Relaxed structures from a DFT study of the gas-phase oxidative addition CuI + CH3CH2I → Cu(C2H5)I2

They can include metastable forms and fragments. Learned potentials proposed many of the starting structures.

A free molecule (2 C, 1 Cu, 5 H and 2 I atoms, triplet), relaxed in ωB97X-D3(BJ):
10
pbc="F F F"
Cu 0.781 0.157 -1.178
C -0.304 -0.841 0.199
H -1.079 -1.243 -0.471
H 0.441 -1.591 0.505
C -0.746 0.149 1.236
H 0.108 0.612 1.755
H -1.369 0.948 0.805
H -1.357 -0.36 2.007
I 2.223 -0.356 -3.138
I 1.302 2.525 -1.72

The reactants' complex (2 C, 1 Cu, 5 H and 2 I atoms, singlet), relaxed in ωB97X-D3(BJ):
10
pbc="F F F"
Cu 0.769 2.14 -0.9
I 0.749 2.421 -3.266
C -0.756 -0.784 -0.046
H -0.456 -0.32 -0.999
H -1.711 -0.34 0.27
H -0.918 -1.86 -0.227
C 0.314 -0.622 1.015
H 1.29 -1.014 0.705
H 0.036 -1.06 1.982
I 0.684 1.44 1.467
